DFT results

formula; system; functional; remark; initial-state contribution to the In 1s binding energy shift from the average over In atoms in the defect-free film [eV]; defect-induced initial-state shift in the In 1s binding energy of the same atom [eV]
InGaZnO4 with an amorphous structure; "In atom (bonded to 6 O; 3.51 Å from the defect) at an O vacancy holding one H (charge -1; as H on metal; the missing O was bonded to 1 In, 1 Ga and 2 Zn; nearest metals Ga at 2.0 Å, In at 2.1 Å, Zn at 2.3 Å, Zn at 2.4 Å and In at 3.6 Å)"; DFT-r2SCAN; "not checked against measurements; a learned potential made the glass; it may ionize in a larger cell; metals trap two of the electrons, and in HSE06 such forms are almost never as stable as charge +1; without the cell's charged background, about 0.2 eV higher per unit of positive charge; with the core hole its sign may differ"; -0.05; 0.09
In2O3 with an amorphous structure; "In atom (bonded to 5 O; to 6 O without the defect; 2.63 Å from the defect) at an O vacancy holding one H (charge +1; as H on metal; the missing O was bonded to 4 In; nearest metals In at 2.2 Å, In at 2.2 Å, In at 2.4 Å, In at 2.6 Å and In at 3.6 Å)"; DFT-r2SCAN; "not checked against measurements; a learned potential made the glass; includes a lasting rearrangement of the glass; without the cell's charged background, about 0.2 eV higher per unit of positive charge; with the core hole its sign may differ"; -0.02; 0.01
non-crystalline In–Ga–Zn oxide with [In]:[Ga]:[Zn] = 3:1:1; "In atom (bonded to 5 O; 3.76 Å from the defect) at interstitial H (charge -1; as a hydroxyl; nearest metals In at 2.7 Å, In at 2.7 Å, In at 2.9 Å, In at 3.0 Å and Ga at 3.0 Å)"; DFT-r2SCAN; "not checked against measurements; a learned potential made the glass; metals trap two of the electrons, and in HSE06 such forms are almost never as stable as charge +1; without the cell's charged background, about 0.2 eV higher per unit of positive charge; with the core hole its sign may differ"; 0.08; 0.11
amorphous In-Ga oxide (In:Ga = 3:1); "In atom (bonded to 6 O; 2.72 Å from the defect) at an O vacancy holding one H (charge -1; as H on metal; the missing O was bonded to 3 In and 1 Ga; nearest metals In at 2.1 Å, Ga at 2.2 Å, In at 2.5 Å, In at 2.7 Å and In at 3.7 Å)"; DFT-r2SCAN; "not checked against measurements; a learned potential made the glass; it may ionize in a larger cell; metals trap two of the electrons, and in HSE06 such forms are almost never as stable as charge +1; without the cell's charged background, about 0.2 eV higher per unit of positive charge; with the core hole its sign may differ"; -0.02; -0.36
non-crystalline In–Ga–Zn oxide with [In]:[Ga]:[Zn] = 1:1:4; "In atom (bonded to 5 O; 3.70 Å from the defect) at an O vacancy holding two H (charge 0; as two H on metals; the missing O was bonded to 4 Zn; nearest metals Zn at 1.9 Å, Zn at 2.0 Å, Zn at 2.1 Å, Zn at 2.1 Å and Zn at 3.7 Å)"; DFT-r2SCAN; "not checked against measurements; a learned potential made the glass; includes a lasting rearrangement of the glass; with the core hole its sign may differ"; -0.16; -0.24
amorphous In-Ga-Zn oxide (In:Ga:Zn = 4:1:1); "In atom (bonded to 5 O; 3.91 Å from the defect) at an O vacancy (charge 0; the missing O was bonded to 2 In and 2 Ga; nearest metals Ga at 1.5 Å, Ga at 1.7 Å, In at 2.3 Å, In at 2.4 Å and Ga at 3.4 Å)"; DFT-r2SCAN; "not checked against measurements; a learned potential made the glass; the structure isn't a minimum in HSE06; with the core hole its sign may differ"; -0.10; -0.08
non-crystalline In–Ga–Zn oxide with [In]:[Ga]:[Zn] = 2:3:1; "In atom (bonded to 6 O; 2.75 Å from the defect) at interstitial H (charge +1; as a hydroxyl; nearest metals In at 2.7 Å, In at 2.8 Å, In at 2.9 Å, In at 2.9 Å and In at 3.0 Å)"; DFT-r2SCAN; "not checked against measurements; a learned potential made the glass; without the cell's charged background, about 0.2 eV higher per unit of positive charge; with the core hole its sign may differ"; 0.14; 0.31
non-crystalline In–Ga–Zn oxide with [In]:[Ga]:[Zn] = 4:2:3; "In atom (bonded to 6 O; 2.53 Å from the defect) at interstitial H (charge +1; as a hydroxyl; nearest metals Zn at 2.5 Å, Zn at 2.5 Å, In at 2.5 Å, Ga at 2.8 Å and Ga at 2.8 Å)"; DFT-r2SCAN; "not checked against measurements; a learned potential made the glass; without the cell's charged background, about 0.2 eV higher per unit of positive charge; with the core hole its sign may differ"; 0.34; 0.08
non-crystalline In–Ga–Zn oxide with [In]:[Ga]:[Zn] = 2:1:1; "In atom (bonded to 5 O; 3.10 Å from the defect) at interstitial H (charge -1; as H on metal; nearest metals Ga at 1.8 Å, In at 2.0 Å, Zn at 2.5 Å, In at 3.1 Å and Ga at 3.2 Å)"; DFT-r2SCAN; "not checked against measurements; a learned potential made the glass; usually not the lowest form at this charge; without the cell's charged background, about 0.2 eV higher per unit of positive charge; with the core hole its sign may differ"; -0.37; -0.06
non-crystalline In–Ga–Zn oxide with [In]:[Ga]:[Zn] = 5:1:6; "In atom (bonded to 5 O and 1 H; to 6 O without the defect; 1.84 Å from the defect) at an O vacancy holding one H (charge -1; as H on metal; the missing O was bonded to 1 In and 3 Zn; nearest metals Zn at 1.6 Å, Zn at 1.8 Å, In at 2.0 Å, Zn at 2.2 Å and Zn at 3.1 Å)"; DFT-r2SCAN; "not checked against measurements; a learned potential made the glass; it may ionize in a larger cell; metals trap two of the electrons, and in HSE06 such forms are almost never as stable as charge +1; without the cell's charged background, about 0.2 eV higher per unit of positive charge; with the core hole its sign may differ"; -0.15; 0.26
indium zinc oxide (amorphous, 1 In per 1 Zn); "In atom (bonded to 6 O; 3.15 Å from the defect) at interstitial H (charge +1; as a hydroxyl; nearest metals In at 2.5 Å, In at 2.6 Å, In at 2.9 Å, In at 3.2 Å and Zn at 3.2 Å)"; DFT-r2SCAN; "not checked against measurements; a learned potential made the glass; includes a lasting rearrangement of the glass; without the cell's charged background, about 0.2 eV higher per unit of positive charge; with the core hole its sign may differ"; -0.10; -0.11
indium gallium oxide (amorphous, 2 In per 1 Ga); "In atom (with a share of the trapped electrons; neighbours O at 2.19, 2.30, 2.31, 2.38 and 2.53 Å; nearest metal In at 3.03 Å; 1.86 Å from the defect) at an O vacancy (charge 0; the missing O was bonded to 4 In; nearest metals In at 1.9 Å, In at 2.1 Å, In at 2.2 Å, In at 2.6 Å and In at 3.6 Å)"; DFT-r2SCAN; "not checked against measurements; a learned potential made the glass; it may ionize in a larger cell; with the core hole its sign may differ"; 0.50; 0.44
non-crystalline In–Ga–Zn oxide with [In]:[Ga]:[Zn] = 10:1:1; "In atom (bonded to 6 O; to 5 O without the defect; 2.94 Å from the defect) at an O vacancy (charge +2; the missing O was bonded to 4 In; nearest metals In at 2.1 Å, In at 2.3 Å, In at 2.7 Å, In at 2.9 Å and In at 3.2 Å)"; DFT-r2SCAN; "not checked against measurements; a learned potential made the glass; without the cell's charged background, about 0.2 eV higher per unit of positive charge; with the core hole its sign may differ"; 0.01; 0.03
indium zinc oxide (amorphous, 1 In per 3 Zn); "In atom (bonded to 5 O; 3.18 Å from the defect) at an O vacancy holding two H (charge 0; as two H on metals; the missing O was bonded to 1 In and 3 Zn; nearest metals Zn at 1.9 Å, Zn at 2.1 Å, Zn at 2.2 Å, In at 2.3 Å and Zn at 3.0 Å)"; DFT-r2SCAN; "not checked against measurements; a learned potential made the glass; with the core hole its sign may differ"; 0.16; -0.07
non-crystalline In–Ga–Zn oxide with [In]:[Ga]:[Zn] = 3:2:1; "In atom (with a share of the trapped electrons; neighbours O at 2.20, 2.21, 2.30, 2.31 and 2.33 Å; nearest metal In at 2.85 Å; 4.74 Å from the defect) at interstitial H (charge -1; as a hydroxyl; nearest metals Zn at 2.6 Å, Ga at 2.6 Å, In at 2.8 Å, Ga at 2.9 Å and Zn at 3.3 Å)"; DFT-r2SCAN; "not checked against measurements; a learned potential made the glass; metals trap two of the electrons, and in HSE06 such forms are almost never as stable as charge +1; includes a lasting rearrangement of the glass; without the cell's charged background, about 0.2 eV higher per unit of positive charge; with the core hole its sign may differ"; 0.07; 0.39
non-crystalline In–Ga–Zn oxide with [In]:[Ga]:[Zn] = 3:1:2; "In atom (bonded to 6 O; 2.72 Å from the defect) at interstitial H (charge +1; as a hydroxyl; nearest metals Zn at 2.5 Å, In at 2.7 Å, Ga at 2.8 Å, Ga at 3.0 Å and In at 3.1 Å)"; DFT-r2SCAN; "not checked against measurements; a learned potential made the glass; the structure isn't a minimum in HSE06; without the cell's charged background, about 0.2 eV higher per unit of positive charge; with the core hole its sign may differ"; -0.07; 0.23
indium gallium oxide (amorphous, 1 In per 5 Ga); "In atom (bonded to 5 O and 1 H; to 6 O without the defect; 1.95 Å from the defect) at interstitial H (charge -1; as H on metal; nearest metals Ga at 1.7 Å, In at 2.0 Å, Ga at 3.1 Å, Ga at 3.2 Å and Ga at 3.2 Å)"; DFT-r2SCAN; "not checked against measurements; a learned potential made the glass; usually not the lowest form at this charge; includes a lasting rearrangement of the glass; without the cell's charged background, about 0.2 eV higher per unit of positive charge; with the core hole its sign may differ"; 0.28; 0.41
indium gallium oxide (amorphous, 1 In per 1 Ga); "In atom (bonded to 6 O; 3.39 Å from the defect) at interstitial H (charge -1; as a hydroxyl; nearest metals Ga at 2.4 Å, In at 2.6 Å, Ga at 2.9 Å, Ga at 3.0 Å and Ga at 3.1 Å)"; DFT-r2SCAN; "not checked against measurements; a learned potential made the glass; metals trap two of the electrons, and in HSE06 such forms are almost never as stable as charge +1; includes a lasting rearrangement of the glass; without the cell's charged background, about 0.2 eV higher per unit of positive charge; with the core hole its sign may differ"; -0.31; -0.03
amorphous In-Ga-Zn oxide (In:Ga:Zn = 2:1:2); "In atom (neighbours O at 2.06, 2.11, 2.27 and 2.46 Å; H at 1.70 Å; nearest metal Ga at 3.28 Å; 1.7 Å from the defect) at an O vacancy holding one H (charge -1; as H on metal; the missing O was bonded to 3 In and 1 Ga; nearest metals Ga at 1.6 Å, In at 2.2 Å, In at 2.4 Å, In at 2.5 Å and Ga at 3.4 Å)"; DFT-r2SCAN; "not checked against measurements; a learned potential made the glass; it may ionize in a larger cell; metals trap two of the electrons, and in HSE06 such forms are almost never as stable as charge +1; includes a lasting rearrangement of the glass; without the cell's charged background, about 0.2 eV higher per unit of positive charge; with the core hole its sign may differ"; 0.00; -0.35
non-crystalline In–Ga–Zn oxide with [In]:[Ga]:[Zn] = 1:3:2; "In atom (bonded to 5 O; 3.31 Å from the defect) at interstitial H (charge -1; as a hydroxyl; nearest metals Zn at 2.6 Å, Ga at 2.6 Å, Ga at 2.7 Å, In at 3.3 Å and In at 3.3 Å)"; DFT-r2SCAN; "not checked against measurements; a learned potential made the glass; metals trap two of the electrons, and in HSE06 such forms are almost never as stable as charge +1; without the cell's charged background, about 0.2 eV higher per unit of positive charge; with the core hole its sign may differ"; -0.05; -0.13
amorphous In-Zn oxide (In:Zn = 1:2); "In atom (bonded to 6 O; 3.75 Å from the defect) at an O vacancy holding one H (charge -1; as H on metal; the missing O was bonded to 4 In; nearest metals In at 1.9 Å, In at 2.2 Å, In at 2.3 Å, In at 2.7 Å and Zn at 2.9 Å)"; DFT-r2SCAN; "not checked against measurements; a learned potential made the glass; it may ionize in a larger cell; metals trap two of the electrons, and in HSE06 such forms are almost never as stable as charge +1; without the cell's charged background, about 0.2 eV higher per unit of positive charge; with the core hole its sign may differ"; -0.59; -0.21
indium zinc oxide (amorphous, 5 In per 1 Zn); "In atom (bonded to 4 O; 3.01 Å from the defect) at an O vacancy holding one H (charge +1; as H on metal; the missing O was bonded to 3 In and 1 Zn; nearest metals In at 2.0 Å, Zn at 2.5 Å, In at 2.6 Å, In at 2.8 Å and In at 3.0 Å)"; DFT-r2SCAN; "not checked against measurements; a learned potential made the glass; without the cell's charged background, about 0.2 eV higher per unit of positive charge; with the core hole its sign may differ"; 0.41; 0.26
amorphous In-Ga-Zn oxide (In:Ga:Zn = 2:2:1); "In atom (bonded to 6 O; 2.63 Å from the defect) at interstitial H (charge -1; as a hydroxyl; nearest metals Ga at 2.6 Å, In at 2.6 Å, Ga at 2.6 Å, In at 2.7 Å and Ga at 3.1 Å)"; DFT-r2SCAN; "not checked against measurements; a learned potential made the glass; it may ionize in a larger cell; metals trap two of the electrons, and in HSE06 such forms are almost never as stable as charge +1; without the cell's charged background, about 0.2 eV higher per unit of positive charge; with the core hole its sign may differ"; 0.09; 0.20